Formula  Symmetry  Case  Theory  Theoretical direct gap Eg,dir [eV]
CaGeN4SiZn  I-4, #82  +2% (001) biaxial strain  r2SCAN50  6.773